Calculated properties

At the B2GP-PLYP-D3(BJ)//ωB97X-D3(BJ) level, gaseous NbO(OH) (name: hydroxooxoniobium) (remark: the singlet is spin-contaminated, so the true gap is probably about twice this) shows a singlet–triplet electronic energy gap (ES − ET) of 0.20 eV.
At the r2SCAN meta-GGA level, an O atom (bonded to 2 In and 1 Zn; 2.48 Å from the defect) at an O vacancy holding two H (charge +2; as one H on metal and a hydroxyl; the missing O was bonded to 2 In and 1 Ga; nearest metals Ga at 1.8 Å, In at 2.1 Å, In at 3.0 Å, Ga at 3.7 Å and Ga at 3.7 Å) in amorphous InGaZnO4 (remark: such values missed their lab check; a learned potential made the glass) shows a NQCC C_Q for ¹⁷O of 3.91 MHz and a quadrupolar asymmetry parameter ηQ of 0.30.
According to DFT (PBEsol), a kink in the close-packed type-B ledge, whose riser is a triangular microfacet, on the (111) surface of Ir [Fm-3m] (kinked (13 15 7) surface without reconstruction, kink separation 9.5 Å, terraces of width 7.8 Å, 8-coordinate iridium atom counting bonds up to 3.25 Å) has an atomic shift from the bulk-truncated position perpendicular to the vicinal plane (positive toward the vacuum) of -0.10 Å, an average relative bond-length change Δd/d_bulk of -1.5 % and a centre of gravity of the occupied d states referenced to the Fermi energy of -3.06 eV.
At the rev-vdW-DF2 level, MoO2Br2(ads) → MoO2Br(ads) + Br(ads) on Mo(110) at a H precoverage of 5.3 nm⁻² (slab area 1.12 × 10⁻¹⁴ cm² per cell) shows a Mo–Br distance in the transition state, breaking bond of 3.17 Å, an abs(ν_imag) at the TS, rigid slab of 71 cm^-1, a net QTAIM charge on the adsorbate in the transition state of -2.21 e and a zero-point energy correction to the forward activation energy of -0.01 eV.
At the a mean-field microkinetic model on r²SCAN+rVV10//rev-vdW-DF2 (worse than guessing on published processes) level, thermal ALD of Mo3Si on its own Si-terminated (110) face with Mo(N(CH3)2)4 in the first half-cycle and SiH3CH3 in the second (doses: 10 Pa for 2 s then 100 Pa for 10 s, with 5 s purges) (remark: this model missed its lab check; growth from the precursor alone may be false; the model has no sink for the precursor's carbon, so any that stays limits growth; saturation is unsure, as dense layers rebuild the surface; no growth of Mo3Si, with solid C favoured; that may be false, as this functional puts deposition too far uphill; the precursor alone deposits more if its residues can form a compound; not yet steady) shows a net GPC (Mo, 200 °C) of 0.00 atoms/nm² and a net GPC (Si, 200 °C) of 0.10 atoms/nm².
At the HSE06-D3//r²SCAN+rVV10 level, SiMe3Cl adsorbed on fluorinated β-Ga2O3(010), with 2.9 terminal F and 8.7 bridging F per nm² (molecularly adsorbed at 0.73 per nm²) (remark: not checked against measurements; the surface is metastable, as it has a lower form; at best metastable, as a reacted form is lower in r2SCAN+rVV10) shows an adsorption energy E_ads (negative = exothermic) of -1.00 eV.
At the RPA+rSE@PBEsol//r²SCAN+rVV10 level, SiMe3(OMe) adsorbed on Si(100)-(2×1), with one Cl on each dimer atom (molecularly adsorbed at 0.85 per nm²) (remark: not checked against measurements) shows an adsorption energy E_ads (negative = exothermic) of -0.37 eV.
According to r²SCAN+rVV10, a freestanding (101)-oriented Hf0.5Zr0.5O2 thin film 4 cation layers thick, cut from the ferroelectric orthorhombic Pca2_1 phase (polar c axis, alternating Hf/Zr planes, (1×2) surface cell, 1 O²⁻ added to the positive face and as many removed from the negative face per 74 Å²) (remark: not checked against measurements; it may have no barrier to the lower form; only metastable) has an average cation Bader charge in cation layer 1 (counted from the positive polar surface) of 2.57 e, an average cation Bader charge in cation layer 2 (counted from the positive polar surface) of 2.64 e, an average cation Bader charge in cation layer 3 (counted from the positive polar surface) of 2.66 e and an average cation Bader charge in cation layer 4 (counted from the positive polar surface) of 2.58 e.
According to ωB97X-D3(BJ), gaseous AlH(NMe2) (name: (dimethylamido)hydridoaluminium) has an Al–H distance (center to ligand) of 1.604 Å, an Al–N distance of 1.780 Å and a H–Al–N angle of 115 deg.
According to RPBE//rev-vdW-DF2, the reaction Ti(N(CH3)2)2Cl2* → Ti(N(CH3)2)2Cl* + Cl* on Al-terminated γ-TiAl(110) has a barrier height from the adsorbed reactant to the transition state of 0.47 eV and a transition-state energy relative to the gas-phase reactant of 0.04 eV.
At the DFT (PBEsol) level, the RP-type layered perovskite Sr2TiO4 (I4/mmm structure, constrained to the LaNiO3 lattice in the (001) film plane) (remark: not checked against measurements) shows a lowest optical phonon frequency ω(Γ) for the 28-atom cell with no LO-TO correction of 53 cm^-1 and a highest optical phonon frequency at q = 0 (28-atom cell, no non-analytical correction) of 879 cm^-1.
At the LAK level, Ti2CS [P63/mmc] (r2SCAN structure) shows a Fermi velocity averaged over the Fermi surface of 4.49 ×10⁵ m/s.
At the DD-r²SCAN level, an iron interstitial defect (Fe_i) in low quartz (SiO2) (net magnetization 4 μB (q = +2), 3 μB (q = +1)) shows a mass-weighted structural difference ΔQ = (Σ mi ΔR_i²)^½ between charge states +2 and +1 of 7.34 amu^½ Å and a max. atomic displacement, +2/+1 of 0.78 Å.
At the r²SCAN+rVV10//rev-vdW-DF2 level, CH3NH2 adsorbed on Al/Rh-terminated RhAl(110) (remark: the same calculation in rev-vdW-DF2 missed its lab check) shows an E_ads (negative if bound) of -1.15 eV and a formation energy (gas-phase references: CH4, NH3, H2) of 0.00 eV.
At the CCSD(T)//ωB97X-D3(BJ) level, the gas-phase dissociative electron attachment e⁻ + Si(tBu)F2 → SiF2⁻ + tBu (remark: not checked against measurements) shows a 0 K thermochemical threshold energy of 1.17 eV.
At the optB88-vdW//r²SCAN+rVV10 level, the reaction Hf(NMe2)4 → C8H23HfN4* + H* (by C-H scission; Hf(NMe2)4 = tetrakis(dimethylamido)hafnium) at a full inhibitor layer of methanesulfonic acid (bound by MeSO3H → CH3SO3* + ½ H2; 5.7 per nm²) on bare ruthenium(0001) (1.57 nm² of surface per supercell) (remark: not checked against measurements; a product has no bond to the surface, and might desorb; includes a rearrangement of the surface; the inhibitors move aside, over an unknown barrier) shows an E(adsorbed products) − E(separated reactants) of -1.92 eV.
According to HSE06 on r²SCAN geometries, interstitial Ni at the As core of the 90° Shockley partial in GaAs [F-43m] (Burgers vector 1/6⟨112⟩, line along ⟨110⟩, glide plane (111), core structure: glide set, with the double-period reconstruction, one defect per 16.0 Å of line) (remark: the same calculation in r2SCAN missed its lab check in Si; includes the potential of a charged line, which depends on the cell) has a binding energy to the dislocation (positive = attractive) at a Fermi level 0.25 eV above the VBM of 0.40 eV and a binding energy to the dislocation (positive = attractive) at a Fermi level 1.11 eV above the VBM of 1.91 eV.
At the r2SCAN meta-GGA level, polar o-HfO2 co-doped on the cation sublattice with Gd (3.12%) and Ta (3.12%) (fully relaxed Hf30GdTaO64 supercell, one special quasi-random structure) (remark: not checked against measurements) shows a cell length a of 5.255 Å, a unit-cell edge b of 5.039 Å and a cell length c of 5.068 Å.
According to HSE06 on r²SCAN geometries, Ga-doped SiGe (F-43m, 8.7×10²⁰ cm⁻³, 3.7% of Si sites substituted) (ordered alloy supercell, periodic charge-neutral doping, pristine r2SCAN lattice constants, SOC not included) (remark: not checked against measurements) has a number of free holes per dopant atom of 1 and a calculated intrinsic band gap of the host material of 1.100 eV.
At the r²SCAN+rVV10 level, hydroxylated hexagonal La2O3(0001) (rearranged, surface OH) with 6.7 HCl/nm² adsorbed (periodic surface cell, 1.20 nm² in area) (remark: a rebuilt layer, which a real surface needn't reach) shows a Bader charge state (average net charge) of newly added H attached to 1 O of 0.59 e and a mean length of the H-O bonds formed by added H with O coordination number 1 of 0.975 Å.
According to transition-state theory with Eckart tunneling on ωB97M-V//ωB97X-D3(BJ), the ligand redistribution SiH3N(CH3)2(g) + AlCl3(g) → SiH2ClN(CH3)2(g) + AlHCl2(g) (remark: not checked against measurements; the pair may be trapped as a complex) has a log10 of the bimolecular rate constant in cm³/(molecule·s) at 100 °C (high-pressure limit) of -18.6, a log10 of the bimolecular rate constant in cm³/(molecule·s) at 200 °C (high-pressure limit) of -17.9, a log10 of the bimolecular rate constant in cm³/(molecule·s) at 300 °C (high-pressure limit) of -17.4 and a log10 of the bimolecular rate constant in cm³/(molecule·s) at 400 °C (high-pressure limit) of -17.1.
According to LAK on r²SCAN geometries, an O atom (bonded to 3 In and 1 Zn; 3.76 Å from the defect) at interstitial H (charge -1; as a hydroxyl; nearest metals Ga at 2.3 Å, Zn at 2.5 Å, Ga at 2.6 Å, In at 2.8 Å and In at 2.8 Å) in non-crystalline In–Ga–Zn oxide with [In]:[Ga]:[Zn] = 3:2:1 (remark: such values missed their lab check; a learned potential made the glass; metals trap two of the electrons, and in HSE06 such forms are almost never as stable as charge +1; includes a lasting rearrangement of the glass) has a NQCC C_Q for ¹⁷O of 2.83 MHz.
According to r²SCAN ΔSCF on r²SCAN+rVV10 geometries, a surface Pt atom (bonded to 12 Pt; 3.5 Å below the surface's top heavy atom; one of 16 alike) of Pt(111) with a quarter monolayer of O adsorbed at fcc hollows in a (2×2) pattern has a Pt 4f7/2 binding energy (referenced to the Fermi level, calibrated to one measured line) of 70.99 eV, a Pt 4f7/2 CLS relative to the substrate component of -0.07 eV, an initial-state term of ΔEB(Pt 4f7/2) relative to the substrate line of -0.04 eV and a screening component of the substrate-referenced platinum 4f7/2 binding-energy shift of -0.03 eV.
According to r²SCAN with spin–orbit coupling, CaPtGe2 [Immm] (r2SCAN-relaxed structure, a < b < c) has a Fermi velocity averaged over the Fermi surface of 5.88 ×10⁵ m/s.